Relaxed structures from a DFT study of the reaction Co(CO)4* → Co(CO)3* + CO* on Si-terminated CoSi2(111) precovered with 5.4 I per nm²

They can include metastable forms and reference structures, such as a clean host or a free molecule. Learned potentials proposed many of the starting structures, and made any amorphous part.

A slab (Co36I6Si72), relaxed in rev-vdW-DF2 with the first 54 atoms held:
114
Lattice="11.3475 0 0 -5.6737 9.8272 0 0 0 27.5" pbc="T T F"
Si 0 2.184 6
Si 3.783 2.184 6
Si 7.565 2.184 6
Si -1.891 5.46 6
Si 1.891 5.46 6
Si 5.674 5.46 6
Si -3.782 8.735 6
Si 0 8.735 6
Si 3.783 8.735 6
Co 1.891 1.092 6.772
Co 5.674 1.092 6.772
Co 9.456 1.092 6.772
Co 0 4.368 6.772
Co 3.783 4.368 6.772
Co 7.565 4.368 6.772
Co -1.891 7.643 6.772
Co 1.891 7.643 6.772
Co 5.674 7.643 6.772
Si 0 0 7.544
Si 3.783 0 7.544
Si 7.565 0 7.544
Si -1.891 3.276 7.544
Si 1.891 3.276 7.544
Si 5.674 3.276 7.544
Si -3.783 6.552 7.544
Si 0 6.552 7.544
Si 3.783 6.552 7.544
Si 1.891 1.092 9.088
Si 5.674 1.092 9.088
Si 9.456 1.092 9.088
Si 0 4.368 9.088
Si 3.783 4.368 9.088
Si 7.565 4.368 9.088
Si -1.891 7.643 9.088
Si 1.891 7.643 9.088
Si 5.674 7.643 9.088
Co 0 0 9.861
Co 3.783 0 9.861
Co 7.565 0 9.861
Co -1.891 3.276 9.861
Co 1.891 3.276 9.861
Co 5.674 3.276 9.861
Co -3.783 6.552 9.861
Co 0 6.552 9.861
Co 3.783 6.552 9.861
Si 0 2.184 10.633
Si 3.783 2.184 10.633
Si 7.565 2.184 10.633
Si -1.891 5.46 10.633
Si 1.891 5.46 10.633
Si 5.674 5.46 10.633
Si -3.782 8.735 10.633
Si 0 8.735 10.633
Si 3.783 8.735 10.633
Si 3.771 0.011 12.184
Si 1.893 3.275 12.184
Si 5.659 3.281 12.184
Si 9.453 3.259 12.173
Si 0.013 6.563 12.173
Si 3.784 6.561 12.173
Si 7.548 6.561 12.172
Si 1.905 9.819 12.173
Si 5.667 9.821 12.174
Co 7.556 2.168 12.943
Co -1.889 5.459 12.886
Co 0.01 8.751 12.944
Co 0 2.172 12.953
Co 3.773 2.19 12.989
Co 1.902 5.466 12.953
Co 5.66 5.473 12.971
Co -3.801 8.74 12.97
Co 3.792 8.73 12.996
Si 1.881 1.091 13.744
Si 5.663 1.098 13.728
Si 9.448 1.095 13.714
Si -0.001 4.369 13.671
Si 3.778 4.376 13.746
Si 7.566 4.369 13.655
Si -1.892 7.642 13.656
Si 1.885 7.649 13.714
Si 5.672 7.644 13.759
Si -1.894 5.462 15.135
Si -0.04 2.199 15.228
Si 7.566 2.198 15.214
Si 1.859 5.486 15.228
Si 5.697 5.479 15.248
Si -3.788 8.704 15.248
Si -0.012 8.727 15.215
Si 3.759 2.196 15.273
Si 3.792 8.729 15.27
Co -0.021 4.38 16
Co 7.571 4.375 15.959
Co -1.895 7.635 15.961
Co 1.845 1.104 16.112
Co 5.618 1.124 16.087
Co 9.407 1.119 16.077
Co 3.749 4.4 16.115
Co 1.844 7.672 16.077
Co 5.664 7.648 16.192
Si 7.528 0.022 16.522
Si 11.309 0.024 16.576
Si 1.799 3.327 16.576
Si 5.732 3.325 16.592
Si -1.917 3.381 16.626
Si -0.104 6.521 16.627
Si 3.743 6.571 16.577
Si -1.906 9.753 16.592
Si -3.675 6.488 16.674
I 2.446 0.784 18.708
I 6.252 0.757 18.671
I 10.027 1.01 18.696
I 4.34 4.047 18.71
I 2.247 7.188 18.696
I 6.314 7.28 18.766
